1. Ge4S5 [Immm]: r2SCAN+rVV10 atomic volume 19.3 Å³ per atom
2. Pd6ZrO8 [Fm-3m]: DFT-r2SCAN magnetization M 0.00 μB/atom
3. TiNb [Cmmm]: G0W0@r2SCAN G0W0 quasiparticle lifetime of electrons 2 eV above the Fermi level 5.0 fs, G0W0 electron inelastic mean free path at 2 eV 2.6 nm, G0W0 electron inelastic mean free path at 5 eV 0.6 nm, G0W0 hole lifetime at 2 eV 2.7 fs, G0W0 hole inelastic mean free path at 2 eV 1.0 nm
4. LiFeRhSi3 [P-3m1], (0001) surface: DFT-r2SCAN work function 2.84 eV
5. GdBiCr2O6 [Pmn21]: DFT-r2SCAN B0 197 GPa
6. Sc2TiNbCN3 [P63mc]: DFT-PBEsol volumetric mass density 5.61 g/cm³, signed distance to the hull of all other phases (positive above) -8 meV atom⁻¹, N(EF) 0.05 per eV per atom
7. CuAuGa2Te4 [Pc]: DFT-HSE06 theoretical Eg^dir 0.92 eV
8. TlY4InTe8 [R-3m]: vdW-DF3-opt2 magnetization M 0.00 μB/atom
9. NH4In4I5 [Cmm2]: a fit to the RPA's screening (on r2SCAN's bands) inverse screening length μ 1.12 Å⁻¹
10. In2C3Te3 [P3m1], temperature: 300: Boltzmann equation in the hybrid HSE06+D3 average κL at 300 K (HSE06, BTE) 57.21 W m⁻¹ K⁻¹, HSE06-BTE phonon thermal conductivity at 300 K, minimised over all directions 0.58 W m⁻¹ K⁻¹, κL anisotropy (max/min) at 300 K from the HSE06 phonon BTE 148.5, avg. phonon linewidth/frequency (300 K, BTE, HSE06) 3.08 %, κC/(κP + κC) at 300 K (phonon BTE, HSE06) 1.06 %
11. Hf8Tl3PbC4 [R-3m]: DFT-r2SCAN atomic volume 17.8 Å³ per atom
12. CaPb4Te5 [I4/m]: r2SCAN+rVV10 B0 44 GPa
13. GeN2S2O8F6 [C2/m]: rev-vdW-DF2 magnetization M 0.00 μB/atom
14. Hf5N4 [P-3m1]: r2SCAN+D4 atomic volume 12.8 Å³ per atom
15. Sr2TeF2 [I4/mmm]: DFT-r2SCAN splitting between the lowest and next conduction bands at the conduction band minimum 0.60 eV, minimum energy spacing between the highest and second-highest valence bands near the band edge 1.20 eV, lowest hole effective mass in any crystal direction 0.44 m_0, absolute VBM offset between spin channels 0.00 eV, vertical energy spacing from the valence band edge to the next band below 1.30 eV
16. Sc3GeSe2 [Immm]: r2SCAN, for the best-conducting or the mean polarisation (remark: above a zero of ε1 at 1.04 eV that is too damped to count) energy ħω_pl of the lowest plasma resonance (highest-conductivity or mean polarisation) 17.97 eV
17. CaMn3O4 [Pm-3m]: r2SCAN+U average linear thermal expansion coefficient at 300 K from r2SCAN+U in the full quasi-harmonic approximation 16.4 ppm/K, r²SCAN+U fraction of the positive part of CTE(300 K) compensated by modes with γi < 0 0.00 %
18. LiTiMoO4 [P4122]: r2SCAN+U with independent particles and r2SCAN+U's gap, at long wavelengths long-wavelength birefringence in the independent-particle approximation 0.009, zero-frequency IPA refractive index n(0) 2.27
19. Mg4HgZn3Te8 [P-4]: DFT-HSE06 theoretical bandgap energy 2.38 eV
20. LiLuF4 (LuLF) [P21/c]: DFT-r2SCAN εs 9.5
21. Sr2HfNbO6 [C2/m]: DFT-r2SCAN E_f -3.33 eV per atom
22. stannite-type CZTSe: DFT-r2SCAN e-ph coupling parameter for 0.1 doped holes per atom using the r²SCAN functional 0.17, r2SCAN ωln for hole doping of 0.1 per atom 10.7 meV, anisotropic Tc at a doping of 0.1 holes per atom (r2SCAN) 0.0 K, superconducting Tc at 0.1 holes/atom (r2SCAN) 0.0 K
23. lambda-neodymium orthoborate: DFT-HSE06 (remark: 4f levels left out) theoretical Eg^dir 6.38 eV
24. Li5Al3B2Te10 [I-4]: B3LYP, of the electrons alone, at long wavelengths refractive index (RI) 2.418, birefringence Δn 0.071